Computed values

At the HSE06 + spin-orbit coupling level, the interface of InP₀.₆₂₅As₀.₃₇₅ with Mg₀.₆₈₇₅Zn₀.₃₁₂₅Se on InP(110) (remark: this method failed a lab check: barrier for electrons) shows a conduction-band edge of Mg0.6875Zn0.3125Se above that of InP0.625As0.375 of 0.667 eV.
At the HSE06 + spin-orbit coupling level, the interface of Ga0.0625In0.9375Sb with Al0.1875In0.8125Sb on Ga0.0625In0.9375Sb(001) shows a conduction-band edge of Al0.1875In0.8125Sb above that of Ga0.0625In0.9375Sb of 0.227 eV, a valence-band edge of Ga0.0625In0.9375Sb above that of Al0.1875In0.8125Sb of 0.0602 eV, a calculated energy gap of Ga0.0625In0.9375Sb of 0.0628 eV and a calculated energy gap of Al0.1875In0.8125Sb of 0.351 eV.
According to a dielectric-dependent hybrid + spin-orbit coupling, the interface of β-Ga₂O₃ with β-Al₀.₇₅In₀.₅Ga₀.₇₅O₃ on β-Al₀.₅Ga₁.₅O₃(010) has a conduction-band edge of β-Al₀.₇₅In₀.₅Ga₀.₇₅O₃ above that of β-Ga₂O₃ of -0.104 eV, a calculated energy gap of β-Ga₂O₃ of 5.16 eV and a calculated energy gap of β-Al₀.₇₅In₀.₅Ga₀.₇₅O₃ of 4.94 eV.
According to HSE06 + spin-orbit coupling, the interface of Ga₀.₈₇₅In₀.₁₂₅As with In₀.₃₇₅Al₀.₆₂₅As₀.₉₃₇₅P₀.₀₆₂₅ on GaAs(001) has a conduction-band edge of In0.375Al0.625As0.9375P0.0625 above that of Ga0.875In0.125As of 0.360 eV, a valence-band edge of Ga0.875In0.125As above that of In0.375Al0.625As0.9375P0.0625 of 0.291 eV, a calculated energy gap of Ga0.875In0.125As of 1.09 eV and a calculated energy gap of In₀.₃₇₅Al₀.₆₂₅As₀.₉₃₇₅P₀.₀₆₂₅ of 1.74 eV.
At the HSE06 + spin-orbit coupling level, the interface of Cd0.125Zn0.875Se with Zn0.75Mg0.25S0.5Se0.5 on Cd0.125Zn0.875Se(001) shows a conduction-band edge of Zn0.75Mg0.25S0.5Se0.5 above that of Cd0.125Zn0.875Se of 0.269 eV, a valence-band edge of Cd0.125Zn0.875Se above that of Zn0.75Mg0.25S0.5Se0.5 of 0.421 eV, a calculated energy gap of Cd0.125Zn0.875Se of 2.14 eV and a calculated energy gap of Zn₀.₇₅Mg₀.₂₅S₀.₅Se₀.₅ of 2.83 eV.
According to HSE06 + spin-orbit coupling, the interface of CdTe₀.₂₅S₀.₇₅ with In₀.₅Al₀.₁₈₇₅Ga₀.₃₁₂₅As on InP(110) (remark: this method failed a lab check: barrier for electrons) has a conduction-band edge of In0.5Al0.1875Ga0.3125As above that of CdTe0.25S0.75 of 0.113 eV.
According to HSE06 + spin-orbit coupling, the interface of Si₀.₀₉₃₇₅Ge₀.₈₁₂₅Sn₀.₀₉₃₇₅ with Si₀.₅₉₃₇₅Ge₀.₂₈₁₂₅Sn₀.₁₂₅ on Si₀.₈₇₅Sn₀.₁₂₅(001) has a conduction-band edge of Si₀.₅₉₃₇₅Ge₀.₂₈₁₂₅Sn₀.₁₂₅ above that of Si₀.₀₉₃₇₅Ge₀.₈₁₂₅Sn₀.₀₉₃₇₅ of -0.196 eV, a valence-band edge of Si₀.₀₉₃₇₅Ge₀.₈₁₂₅Sn₀.₀₉₃₇₅ above that of Si₀.₅₉₃₇₅Ge₀.₂₈₁₂₅Sn₀.₁₂₅ of 0.441 eV, a calculated energy gap of Si₀.₀₉₃₇₅Ge₀.₈₁₂₅Sn₀.₀₉₃₇₅ of 0.533 eV and a calculated energy gap of Si₀.₅₉₃₇₅Ge₀.₂₈₁₂₅Sn₀.₁₂₅ of 0.778 eV.
At the HSE06 + spin-orbit coupling level, GaAs/Al0.9375Ga0.0625As0.6875P0.3125 on GaAs(001) shows a conduction-band edge of Al₀.₉₃₇₅Ga₀.₀₆₂₅As₀.₆₈₇₅P₀.₃₁₂₅ above that of GaAs of -0.0286 eV, a valence-band edge of GaAs above that of Al₀.₉₃₇₅Ga₀.₀₆₂₅As₀.₆₈₇₅P₀.₃₁₂₅ of 0.648 eV, a calculated energy gap of GaAs of 1.30 eV and a calculated energy gap of Al₀.₉₃₇₅Ga₀.₀₆₂₅As₀.₆₈₇₅P₀.₃₁₂₅ of 1.92 eV.
According to HSE06 + spin-orbit coupling, the interface of InP with In₀.₃₁₂₅Ga₀.₆₈₇₅As₀.₉₃₇₅P₀.₀₆₂₅ on In₀.₃₇₅Ga₀.₆₂₅As(001) has a conduction-band edge of In₀.₃₁₂₅Ga₀.₆₈₇₅As₀.₉₃₇₅P₀.₀₆₂₅ above that of InP of -0.206 eV, a valence-band edge of InP above that of In₀.₃₁₂₅Ga₀.₆₈₇₅As₀.₉₃₇₅P₀.₀₆₂₅ of -0.415 eV, a calculated energy gap of InP of 1.40 eV and a calculated energy gap of In₀.₃₁₂₅Ga₀.₆₈₇₅As₀.₉₃₇₅P₀.₀₆₂₅ of 0.782 eV.
At the HSE06 + spin-orbit coupling level, the interface of Hg₀.₆₈₇₅Cd₀.₃₁₂₅S₀.₅Te₀.₅ with MgTe₀.₆₈₇₅Se₀.₃₁₂₅ on Zn₀.₂₅Mg₀.₇₅Te(001) shows a conduction-band edge of MgTe0.6875Se0.3125 above that of Hg0.6875Cd0.3125S0.5Te0.5 of 1.98 eV, a valence-band edge of Hg0.6875Cd0.3125S0.5Te0.5 above that of MgTe0.6875Se0.3125 of 0.562 eV, a calculated energy gap of Hg₀.₆₈₇₅Cd₀.₃₁₂₅S₀.₅Te₀.₅ of 0.226 eV and a calculated energy gap of MgTe0.6875Se0.3125 of 2.76 eV.
According to a dielectric-dependent hybrid + spin-orbit coupling, the interface of β-Ga1.75In0.25O3 with β-Al0.75In0.5Ga0.75O3 on β-Ga1.75In0.25O3(001) has a conduction-band edge of β-Al0.75In0.5Ga0.75O3 above that of β-Ga1.75In0.25O3 of 0.263 eV, a calculated energy gap of β-Ga1.75In0.25O3 of 4.74 eV and a calculated energy gap of β-Al₀.₇₅In₀.₅Ga₀.₇₅O₃ of 4.94 eV.
At the HSE06 + spin-orbit coupling level, the interface of Ge with Ge₀.₇₈₁₂₅Si₀.₂₁₈₇₅ on Ge(001) shows a conduction-band edge of Ge0.78125Si0.21875 above that of Ge of -0.0387 eV, a valence-band edge of Ge above that of Ge0.78125Si0.21875 of 0.136 eV, a calculated energy gap of Ge of 0.716 eV and a calculated energy gap of Ge0.78125Si0.21875 of 0.813 eV.
According to HSE06 + spin-orbit coupling, the interface of Ga₀.₆₈₇₅In₀.₃₁₂₅N with In₀.₀₆₂₅Al₀.₁₂₅Ga₀.₈₁₂₅N on ZnO(101̄0) has a conduction-band edge of In0.0625Al0.125Ga0.8125N above that of Ga0.6875In0.3125N of 0.631 eV, a calculated energy gap of Ga0.6875In0.3125N of 2.12 eV and a calculated energy gap of In₀.₀₆₂₅Al₀.₁₂₅Ga₀.₈₁₂₅N of 3.04 eV.
According to HSE06 + spin-orbit coupling, the interface of Ga₀.₁₈₇₅In₀.₈₁₂₅As with In₀.₆₈₇₅Al₀.₁₈₇₅Ga₀.₁₂₅As₀.₅P₀.₅ on InP(001) has a conduction-band edge of In0.6875Al0.1875Ga0.125As0.5P0.5 above that of Ga0.1875In0.8125As of 0.461 eV, a valence-band edge of Ga0.1875In0.8125As above that of In0.6875Al0.1875Ga0.125As0.5P0.5 of 0.374 eV, a calculated energy gap of Ga0.1875In0.8125As of 0.421 eV and a calculated energy gap of In₀.₆₈₇₅Al₀.₁₈₇₅Ga₀.₁₂₅As₀.₅P₀.₅ of 1.26 eV.
According to HSE06 + spin-orbit coupling, the interface of Zn₀.₁₂₅Cd₀.₈₇₅S₀.₂₅Se₀.₇₅ with GaSb on GaSb(110) (remark: this method failed a lab check: barrier for electrons) has a conduction-band edge of GaSb above that of Zn₀.₁₂₅Cd₀.₈₇₅S₀.₂₅Se₀.₇₅ of 0.675 eV.
At the HSE06 + spin-orbit coupling level, the interface of In₀.₀₆₂₅Al₀.₃₇₅Ga₀.₅₆₂₅As with In₀.₅Al₀.₅As₀.₂₅P₀.₇₅ on In₀.₃₇₅Al₀.₆₂₅As(001) shows a conduction-band edge of In₀.₅Al₀.₅As₀.₂₅P₀.₇₅ above that of In₀.₀₆₂₅Al₀.₃₇₅Ga₀.₅₆₂₅As of 0.121 eV, a valence-band edge of In₀.₀₆₂₅Al₀.₃₇₅Ga₀.₅₆₂₅As above that of In₀.₅Al₀.₅As₀.₂₅P₀.₇₅ of 0.448 eV, a calculated energy gap of In₀.₀₆₂₅Al₀.₃₇₅Ga₀.₅₆₂₅As of 1.37 eV and a calculated energy gap of In₀.₅Al₀.₅As₀.₂₅P₀.₇₅ of 1.94 eV.